hybrid DFT (HSE06) gives the As_N defect in beta-silicon nitride (space group P63/m) (most stable geometry for each charge state) (remark: not checked against measurements) a ΔE_f (q = 0) at a hydrostatic volume change ΔV/V_0 = -1.5% of 299 meV, a ΔE_f (q = 0) at a hydrostatic volume change ΔV/V_0 = +1.5% of -302 meV, a change in defect formation energy at -2% biaxial strain in the (001) plane for charge state 0 of 548 meV, a change in defect formation energy at +2% biaxial strain in the (001) plane for charge state 0 of -577 meV, a ΔE_form (-1% strain, uniaxial stress ∥ [100], q = 0, most stable orientation) of -84 meV and a ΔE_form (+1% strain, uniaxial stress ∥ [100], q = 0, most stable orientation) of -219 meV.
ωB97X-D3(BJ) gives gaseous Rh(hfac)(CO)2⁻ (doublet, anion of: dicarbonyl(hexafluoroacetylacetonato)rhodium) a zero-point energy correction of 2.240 eV.
DFT (r2SCAN) predicts that the hcp Ru(0001) / 7.1 O atoms per nm² / fcc Rh(111) junction (listed bottom to top, strain ≤ 0.3%, close-packed rows parallel) (remark: an idealized interface) has an average net charge of the interlayer's oxygen atoms from Bader partitioning of -0.84 e, a minimum O-Ru distance of 1.91 Å and a minimum O-Rh distance of 1.90 Å.
DFT (r2SCAN) gives the Si_N defect in wurtzite aluminum nitride a r_min(Si–Al), charge state q = -1 of 2.18 Å and a magnitude of the Si displacement from its lattice site for defect charge -1 of 0.01 Å.
harmonic transition-state theory on rev-vdW-DF2 predicts that SiBrI* → SiI* + Br* on the Si-terminated tetragonal MoSi2(112) surface (remark: this method missed its lab check on barriers) has a log10 of the rate constant of the forward reaction in s⁻¹ at 200 °C of 10.7, a log10 of the rate constant of the forward reaction in s⁻¹ at 300 °C of 11.0 and a log10 of the rate constant of the forward reaction in s⁻¹ at 400 °C of 11.2.
ωB97X-D3(BJ) gives gaseous Si(NCO)4⁺ (doublet, cation of: tetrakis(isocyanato)silane) a shortest Si–N bond length (central atom to ligand) of 1.643 Å, a center-to-ligand d_max(Si–N) of 1.734 Å, a smallest N–Si–N bond angle of 88 ° and a largest angle subtended at Si by two N atoms of 119 °.
DFT (PBEsol) gives Hf0.5Zr0.5O2, tetragonal, S.G. P42/nmc, cation sites 12.5% Gd and 12.5% Nb (fully relaxed Hf12Zr12Gd4Nb4O64 supercell, one special quasi-random structure) (remark: the same calculation in r2SCAN+rVV10 missed its lab check) a ⟨ε^S⟩, static relative permittivity of 38.6, a lowest principal static dielectric constant at constant strain of 24.4, an intermediate principal component of the static permittivity tensor (clamped) of 43.8 and an ε_max^S (static, largest principal value) of 47.8.
DFT (PBEsol) predicts that polar orthorhombic ZrO2 (space group Pca2_1) with 6.25% of the cations replaced by Y and 6.25% by Nb (film orientation (001), biaxial strain 0%, alloy model: one Zr28Y2Nb2O64 SQS, domain state: single, tensor axes: 1 = long axis, 3 = P direction from the fluorite reference) (remark: not checked against measurements) has a d33,f along the film normal of -4.59 pm/V.
transition-state theory on rev-vdW-DF2//r2SCAN+rVV10 predicts that the reaction O-H* + BCl3 → O-BCl2* + HCl on amorphous Al2O3 with 7.2 OH per nm² (1.11 nm² cell, gas at 10 Pa) (remark: this method missed its lab check on sticking probabilities; a lower path may exist; includes a surface proton's move; one patch of a glass that a learned potential made; other bonds change too; the saddle may be that of another motion; the slab has a lower form; with estimated vibrations) has an activation energy for reaction out of the adsorbed state from the Arrhenius equation at 250 °C of 0.69 eV and a log10 of the forward rate constant from the adsorbed state (s⁻¹) at 250 °C of 6.8.
rev-vdW-DF2 predicts that Ru_Pd in Pd(100) (site depth 1.9 Å) has a signed vertical distance of Ru above the clean slab's top atoms of -1.93 Å, a shift of Ru from its lattice site of 0.00 Å, a minimum Ru–Pd interatomic distance of 2.71 Å, a Bader charge of the ruthenium atom of 0.36 e and a maximum host-atom displacement Δr_max of 0.04 Å.
r2SCAN on r2SCAN+rVV10 geometries gives a surface Zn atom (bonded to 4 O; 2.6 Å below the adsorbate-free surface's top heavy atom) beside intact adsorbed pyridine on OH-terminated amorphous InGaZnO4 (6.9 OH nm⁻²) (0.86 nm⁻² coverage) (remark: one small patch, and a learned potential made the glass; the surface is metastable, as it has a lower form; a bond of the surface opens) a net Bader charge of the zinc atom in the ground state of 1.31 e and a final-state partial charge on Zn from Bader analysis, including the charge of the core hole of 1.91 e.
transition-state theory on optB88-vdW//r2SCAN+rVV10 predicts that trichloro(cyclopentadienyl)hafnium adsorbed on hydroxylated m-ZrO2(-111) with 4.5 × 10¹⁴ bridging OH/cm² (1.33 nm² supercell) (remark: not checked against measurements; includes a rearrangement of the surface) has an Arrhenius E_a for molecular desorption at 250 °C of 2.60 eV, a common logarithm of k_des in s⁻¹ for the molecularly adsorbed species leaving intact at 150 °C of -12.0, a common logarithm of k_des in s⁻¹ for the molecularly adsorbed species leaving intact at 250 °C of -6.0, a common logarithm of k_des in s⁻¹ for the molecularly adsorbed species leaving intact at 350 °C of -2.0 and a common logarithm of k_des in s⁻¹ for the molecularly adsorbed species leaving intact at 450 °C of 0.8.